alpha-gallium nitride, Fe–F complex (Fe_Ga–F_N), charge +2, spin 5/2, about Cs symmetry, nucleus: Ga with 4 N at 1.93 to 1.96 Å, 3.2 Å from the atom with the most spin, mean of 2 alike, the lower in isotropic coupling's size of 2 such; DD-PBE0 on HSE06 geometries (remark: the isotropic part lacks core polarization); gallium-69 contact hyperfine constant: 7.50 MHz; Ga-69 dipolar hyperfine constant A_dip (A∥ = A_iso + 2A_dip): 1.41 MHz
zinc-blende GaAs (space group F-43m), Ga on As's site next to Te on As's site, charge 0, spin 1/2, about Cs symmetry, nucleus: Ga with 4 Ga at 2.38 to 2.56 Å, part of the defect and with the most spin; DD-PBE0 on HSE06 geometries (remark: the isotropic part lacks core polarization); gallium-69 contact hyperfine constant: -34.7 MHz; Ga-69 dipolar hyperfine constant A_dip (A∥ = A_iso + 2A_dip): 67.9 MHz
ordered Hf0.5Zr0.5O2 (space group Pc), La–Ga complex (La_Hf–Ga_Hf), polar orthorhombic phase, Hf and Zr in alternate (001) planes, charge -1, spin 1/2, about C1 symmetry, nucleus: Ga with 4 O at 1.88 to 1.93 Å, part of the defect, 2.81 Å from the atom with the most spin; hybrid DFT (HSE06) (remark: this charge is never the stable one; the isotropic part lacks core polarization); gallium-69 contact hyperfine constant: -39.7 MHz; Ga-69 dipolar hyperfine constant A_dip (A∥ = A_iso + 2A_dip): -0.74 MHz
beta-gallium oxide (space group C2/m), Ti–Li complex (Ti_Ga–Li_Ga), charge +2, spin 3/2, on the Ga site with 4 O at a mean 1.84 Å and the Ga site with 6 O at a mean 2.00 Å, about Cs symmetry, nucleus: Ga with 6 O at 1.93 to 2.06 Å, 4.4 Å from the atom with the most spin, mean of 2 alike; r²SCAN on HSE06 geometries (remark: the ground state is unsure; the isotropic part lacks core polarization; in a test radical the isotropic part was over 25% off the all-electron value); gallium-69 contact hyperfine constant: -19.7 MHz; Ga-69 dipolar hyperfine constant A_dip (A∥ = A_iso + 2A_dip): -0.22 MHz
zinc-blende GaP (space group F-43m), N on P's site next to a vacancy of Ga, charge -2, spin 1/2, about C1 symmetry, nucleus: Ga with 4 P at 2.37 to 2.41 Å, 5.58 Å from the atom with the most spin; hybrid DFT (HSE06) (remark: the isotropic part lacks core polarization); gallium-69 contact hyperfine constant: 42.8 MHz; Ga-69 dipolar hyperfine constant A_dip (A∥ = A_iso + 2A_dip): 8.95 MHz
monoclinic zirconia (space group P21/c), Ta–Ga complex (Ta_Zr–Ga_Zr), charge -1, spin 1/2, about C1 symmetry, nucleus: Ga with 6 O at 1.92 to 2.23 Å, part of the defect, 3.71 Å from the atom with the most spin; DD-PBE0 on HSE06 geometries (remark: the isotropic part lacks core polarization); gallium-69 contact hyperfine constant: 34.1 MHz; Ga-69 dipolar hyperfine constant A_dip (A∥ = A_iso + 2A_dip): 0.62 MHz